DFT results

When Ru3CuAl2 (P3m1) is calculated with r2SCAN, the formation energy is -0.13 eV per atom.
When SnBe$_3$S$_3$Se (No. 25) is calculated with PBEsol, the formation energy is -0.68 eV per atom.
We ran MS2 on SrGa6 (P4/mmm) (remark: doubtful: it includes the strain energy of another functional's geometry) and found that its formation energy is -0.27 eV per atom.
When TiSe$_2$ (No. 166) is calculated with RPA@r2SCAN, the formation energy is -1.19 eV per atom.
When NbNiSi (No. 44) is calculated with SevenNet-0 (machine-learned potential), the formation energy is -0.66 eV per atom.
We ran PBEsol on InMnGaF$_6$ (No. 149) and found that its formation energy is -2.29 eV per atom.
When LiCdI$_3$ (No. 12) is calculated with PET-MAD-S 1.6+D3(BJ) (machine-learned potential), the formation energy is -1.17 eV per atom.
When SrAuPb$_2$Ge (No. 107) is calculated with LDA (remark: doubtful: it includes the strain energy of another functional's geometry), the formation energy is -0.33 eV per atom.
When Sn$_2$H$_2$Cl$_4$ (No. 14) is calculated with r2SCAN+rVV10, the formation energy is -0.68 eV per atom.
We ran SOGGA on CrPt (P4/mmm) and found that its formation energy is -0.22 eV per atom.
When CdIn$_7$ (No. 225) is calculated with GAM, the formation energy is 0.00 eV per atom.
When GaAlPSb (No. 156) is calculated with LDA (remark: doubtful: it includes the strain energy of another functional's geometry), the formation energy is -0.19 eV per atom.
We ran MS-B86bl on MgZn2Cl6 (C2/m) (remark: doubtful: it includes the strain energy of another functional's geometry) and found that its formation energy is -1.23 eV per atom.
When AuPd$_2$SnBi (No. 156) is calculated with PBEsol, the formation energy is -0.01 eV per atom.
We ran PBEsol on Ca$_2$RuPtO$_6$ (No. 12) and found that its formation energy is -1.80 eV per atom.
When SbCl$_5$ (No. 194) is calculated with LDA, the formation energy is -0.80 eV per atom.
We ran SevenNet-0+D3(BJ) (machine-learned potential) on KAg$_2$PCl$_6$ (No. 146) (remark: doubtful: it relaxed to a cell whose proportions differ from the given one's by over 8%) and found that its formation energy is -0.91 eV per atom.
We ran r2SCAN+D3(BJ) on VReSe$_3$Te (No. 6) and found that its formation energy is -0.51 eV per atom.
We ran GAM on TaMnCoAl (No. 216) and found that its formation energy is -0.18 eV per atom.
When GeSb$_2$Se$_2$Te$_2$ (No. 166) is calculated with LDA, the formation energy is -0.01 eV per atom.
We ran PET-MAD-S 1.6 (machine-learned potential) on Rb2K2AgAuSb2 (Pm) and found that its formation energy is -0.56 eV per atom.
When KAuH3 (I4/mmm) is calculated with SCAN (remark: doubtful: it includes the strain energy of another functional's geometry), the formation energy is -0.28 eV per atom.
We ran LDA on TaWO$_5$ (No. 15) (remark: doubtful: it includes the strain energy of another functional's geometry) and found that its formation energy is -2.68 eV per atom.
We ran PET-MAD-S 1.6 (machine-learned potential) on Ag$_2$AlGaS$_2$Te$_2$ (No. 5) and found that its formation energy is -0.56 eV per atom.
When Sc4BiTe3 (Pmmm) is calculated with HSE06 (remark: doubtful: it includes the strain energy of another functional's geometry), the formation energy is -1.15 eV per atom.
When CoNiP (No. 129) is calculated with HSE06 (remark: doubtful: it includes the strain energy of another functional's geometry), the formation energy is -0.37 eV per atom.
We ran PET-OMat-S (machine-learned potential) on Au$_5$NiP (No. 123) and found that its formation energy is 0.15 eV per atom.
We ran LDA on Ba$_2$Rh$_2$Zn (No. 71) (remark: doubtful: it includes the strain energy of another functional's geometry) and found that its formation energy is -0.27 eV per atom.
When rutile SnO$_2$ (No. 136) is calculated with r2SCAN, the formation energy is -1.90 eV per atom. Experimentally, it has a formation enthalpy of -577.6 kJ/mol (298 K).
When CdAlCl5 (Immm) is calculated with SCAN (remark: doubtful: it includes the strain energy of another functional's geometry), the formation energy is -1.41 eV per atom.
We ran PBEsol on CsCrSe$_2$ (No. 166) and found that its formation energy is -0.75 eV per atom.
We ran MACE-MPA-0 (machine-learned potential) on LaIrFeB2 (I-4m2) and found that its formation energy is -0.51 eV per atom.